Calculated properties

| Crystal | Space group | System | Functional | Remark | Surface energy σ [J/m^2] |
|---|---|---|---|---|---|
| α-BaZr(PO₄)₂ | No. 12 | (001) slab | r2SCAN+rVV10 | - | 0.87 |
| stannite-type Cu₂ZnSiTe₄ | - | (001) slab | r²SCAN | may be polar | 0.91 |
| orthorhombic perovskite NdScO₃ | - | (001) slab | r²SCAN | - | 1.48 |
| Fe₂Ni | No. 164 | (01-11) slab | r²SCAN | - | 2.09 |
| CsCrF₄ | No. 189 | (11-21) slab | r2SCAN+U | - | 0.46 |
| wurtzite HgSe | P63mc | (10-12) surface | r2SCAN+rVV10 | - | 0.35 |
| ordered CuBSe₀.₅S₁.₅ | No. 5 | (210) slab | r²SCAN | - | 0.44 |
| trigonal GeSb₄Te₇ | - | (0001) slab | r2SCAN+rVV10 | - | 0.16 |